Simulation summary

r²SCAN gives Cu2HgTiS2Se2 (Fmm2) an electron effective mass of 0.64 m_e.
HSE06+D3(BJ) predicts that Ti2Zr2S7Se (P3m1) (on the lattice of Hf2Zr2S7Se) has a calculated band gap of 0.90 eV.
PBEsol gives Cd₂SiTe₄ (I4̄2m) a bulk modulus of 26 GPa.
r²SCAN predicts that Fe6TlSn (P4/mmm) (no spin) has a density of states within about 0.2 eV of the Fermi level of 2.056 states/eV per atom.
SCAN+rVV10 predicts that In₂La (P6/mmm) has a formation energy of -0.73 eV/atom.
MS0 gives AgAlMgSe₃ (Cm) (-2% [010] uniaxial strain) a hole mass (harmonic mean over directions) of 0.940 m_e.
LDA predicts that Pb₂SiS₄ (lead thiosilicate) (Ama2) has an electron effective mass of 0.80 m_e.
SevenNet-l3i5 (machine-learned potential) gives F₆Li₂NaW (R3̄) a bulk modulus of 40 GPa.
PET-OMat-S (machine-learned potential) predicts that Al₆AsN₂P₃ (Cm) has a formation energy of -0.66 eV/atom.
r²SCAN predicts that Al₆As₃In₂Sb₅ (P3m1) (ε_biax = -1% in the (0001) plane) has a median energy of the optical transitions of 4.053 eV, an energy relative to the unstrained cell of 2.315 meV/atom and a mean in-plane stress, positive in tension of -1.325 GPa.
HISS gives B₂Ce₃N₃Ni₂ (I4/mmm) (ε_biax = -0.5% in the (001) plane) a calculated band gap of 0.00 eV.
rVV10 gives Mo₄SSe₉Ti (P3m1) (remark: without LO-TO splitting) a highest zone-center phonon of 374 cm-1.